First-principles data

GGA-PBEsol run on beta-silicon nitride, [0001] axis strained uniaxially by +2% finished: strain energy per atom = 6.138 meV per atom, uniaxial tensile stress (negative in compression) = 9.278 GPa
GFN1-xTB (tight binding) run on tetragonal Al4NPAs2 in P-42m, No. 111, (001) in-plane biaxial strain of -1% finished: strain energy per atom = 1.212 meV per atom, avg. in-plane stress (+ = tension) = -1.026 GPa
r²SCAN run on monoclinic ordered Hg0.2Zn0.8Se0.2Te0.8 in Cm, No. 8, (001) in-plane biaxial strain of +1.5% finished: strain energy per atom = 2.641 meV per atom, avg. in-plane stress (+ = tension) = 0.974 GPa
r2SCAN+D3(BJ)-ATM run on LiAlI4 in I-4, -1% biaxial strain in the (100) plane finished: strain energy per atom = 0.437 meV per atom, avg. in-plane stress (+ = tension) = -0.183 GPa
GGA-PBEsol run on TiRuAl2 in F-43m, +1.2% biaxial strain in the (001) plane finished: strain energy per atom = 1.103 meV per atom, avg. in-plane stress (+ = tension) = 1.090 GPa
PET-OMat-S (machine-learned potential) run on tetragonal ordered Ga0.6In0.4Bi in I-4m2, No. 119, ε_biax = +2.4% in the (100) plane, all other strains zero finished: strain energy per atom = 9.308 meV per atom, avg. in-plane stress (+ = tension) = 1.642 GPa
GGA-PBEsol run on rhombohedral NaLi2BiBr6 in R-3, No. 148, (0001) in-plane biaxial strain of +2.25% finished: strain energy per atom = 3.265 meV per atom, avg. in-plane stress (+ = tension) = 0.778 GPa
GGA-PBEsol run on beta-Ga2Se3 in Cc, +1.5% biaxial strain in the (010) plane finished: strain energy per atom = 2.769 meV per atom, avg. in-plane stress (+ = tension) = 1.187 GPa
optB88-vdW run on orthorhombic Sn3MgO4 in Amm2, No. 38, sheared by +3% between the [010] and [100] axes finished: strain energy per atom = 4.119 meV per atom, shear component of the stress tensor = 2.434 GPa
MACE-MPA-0 (machine-learned potential) run on monoclinic MgZn5S2Se4 in Cm, No. 8, [001] axis strained uniaxially by -0.5% finished: strain energy per atom = 0.164 meV per atom, uniaxial tensile stress (negative in compression) = -0.457 GPa
r²SCAN run on Cd2HgZnS4 in R3m, +1% uniaxial strain along [1-100] finished: strain energy per atom = 0.391 meV per atom, uniaxial tensile stress (negative in compression) = 0.524 GPa
HSE run on δ-AuSn, [11-20] axis strained uniaxially by +1% (remark: doubtful: differences from other cells or methods may come from unequal k-meshes, smearings or other settings) finished: strain energy per atom = 0.561 meV per atom, uniaxial tensile stress (negative in compression) = 0.795 GPa
TM run on rhombohedral CdCN2 (cadmium cyanamide) in R-3m, No. 166, ε_biax = +1.6% in the (11-20) plane, all other strains zero finished: strain energy per atom = 5.166 meV per atom, avg. in-plane stress (+ = tension) = 4.080 GPa
r²SCAN run on rhombohedral Cu4Ni2Sn3Sb3 in R32, No. 155, (11-20) in-plane biaxial strain of +2% (remark: doubtful) finished: strain energy per atom = 6.547 meV per atom
GGA-PBEsol run on ilmenite-type zinc metagermanate, (11-20) in-plane biaxial strain of -1.5% finished: strain energy per atom = 4.553 meV per atom, avg. in-plane stress (+ = tension) = -5.017 GPa
MS0 run on trigonal MgCO3 (magnesium carbonate) in P321, No. 150, [0001] axis strained uniaxially by -1% finished: strain energy per atom = 0.541 meV per atom, uniaxial tensile stress (negative in compression) = -1.591 GPa